Computed values

TaWIr6 [P4/mmm] by DFT-r2SCAN -> absorption of a small sphere in water (400 to 700 nm) 6.2 μm²/μm³, absorption of a small sphere in water (700 to 1350 nm) 2.9 μm²/μm³
Rb2UI5Cl [I4mm] by r2SCAN+U shifted to the HSE06 gap -> theoretical onset above band gap 0.09 eV, onset of direct absorption at 10 per μm 4.35 eV, direct absorption at 589 nm 0.00 per μm, efficiency of an ideal solar cell 0.5 μm thick by direct absorption 6.8 %
La4Ru2Ag [P1] by DFT-r2SCAN -> plasma frequency 1.36 eV, rms Fermi velocity 1.62 ×10⁵ m/s, resistivity times mean free path 46.4 ×10⁻¹⁶ Ω m², lowest plasma frequency 1.29 eV, highest plasma frequency 1.43 eV, resistivity times mean free path along best axis 41.6 ×10⁻¹⁶ Ω m²
RbAgReBr6 [P-31c] by r2SCAN+rVV10 -> theoretical band gap 1.6 eV
CsYVCl6 [P312] by r2SCAN+U+rVV10 -> mean spins with what they induce (V) 3 μB
Sr2Au2Bi [P4/mbm] by r2SCAN+rVV10 -> plasma frequency 4.74 eV, rms Fermi velocity 7.65 ×10⁵ m/s, resistivity times mean free path 17.5 ×10⁻¹⁶ Ω m², lowest plasma frequency 4.54 eV, highest plasma frequency 5.13 eV, resistivity times mean free path along best axis 15.4 ×10⁻¹⁶ Ω m²
Mg5Rh4Zn [P4/mmm] by DFT-r2SCAN -> nearest neighbours (Mg–Rh) 2.62 Å, nearest neighbours (Mg–Zn) 2.79 Å
C10H20O4 [P-1] by r2SCAN+rVV10 shifted to the HSE06 gap -> onset of direct absorption at 1 per μm 7.26 eV, theoretical onset above band gap 0.25 eV, onset of direct absorption at 10 per μm 8.04 eV, direct absorption at 589 nm 0.00 per μm, efficiency of an ideal solar cell 0.5 μm thick by direct absorption 0.0 %